r2SCAN gives a Ca-on-In substitution (Ca<sub>In</sub>) in cubic PdIn intermetallic (space group Pm-3m, #221) (1 of 16 replaced) a unit-cell parameter a of 3.279 Å, a mean dopant-site bond length (CN = 8) of 2.933 Å and a ΔV/V (per-atom volumes) of 1.156 %. r2SCAN predicts that tetragonal CaLa<sub>2</sub>In<sub>9</sub> intermetallic (space group P4/mmm, #123) has a unit-cell parameter a of 4.739 Å and a c-axis lattice parameter of 14.29 Å. r2SCAN gives a Si-on-Ga substitution (Si<sub>Ga</sub>) (next to 2 As and 2 Sb) in tetragonal Ga<sub>4</sub>AsSb<sub>3</sub> (space group P-4m2, #115) (1 of 16 replaced) a unit-cell parameter a of 4.278 Å, a c-axis lattice parameter of 11.95 Å, a mean dopant-site bond length (CN = 4) of 2.534 Å and a ΔV/V (per-atom volumes) of 0.292 %. r2SCAN predicts that TaRhP (space group Pnma) has a unit-cell parameter a of 6.311 Å, a unit-cell parameter b of 3.734 Å, a c-axis lattice parameter of 7.161 Å, a volumetric mass density of 12.39 g cm⁻³, an average distance from each atom to its closest neighbor of 2.412 Å and a smallest interatomic separation of 2.336 Å. r2SCAN gives Ca substituting for Mg (site 6 of 6) in Mg4YCu (space group Cmmm) (1 in 32) a unit-cell parameter a of 13.54 Å, a unit-cell parameter b of 20.26 Å, a c-axis lattice parameter of 3.911 Å, a mean dopant-site bond length (CN = 12) of 3.325 Å and a ΔV/V (per-atom volumes) of 1.516 %. r2SCAN predicts that rhombohedral Na<sub>2</sub>SrSnI<sub>6</sub> (sodium strontium tin iodide) (space group R3, #146) has a unit-cell parameter a of 8.075 Å and a c-axis lattice parameter of 22.06 Å. r2SCAN predicts that an In-on-W substitution (In<sub>W</sub>) in ε-Fe2N-type W<sub>2</sub>C (1 of 18 replaced) has a unit-cell parameter a of 5.244 Å, a c-axis lattice parameter of 4.785 Å, a mean dopant-site bond length (CN = 3) of 2.302 Å and a ΔV/V (per-atom volumes) of 1.529 %. r2SCAN gives a Ru-on-Ga substitution (Ru<sub>Ga</sub>) (site 1 of 2) in triclinic InGaP<sub>2</sub> (indium gallium phosphide) (space group P1, #1) (1 of 8 replaced) a unit-cell parameter a of 4.028 Å, a unit-cell parameter b of 6.901 Å, a c-axis lattice parameter of 6.929 Å, a mean dopant-site bond length (CN = 4) of 2.288 Å and a ΔV/V (per-atom volumes) of -0.572 %.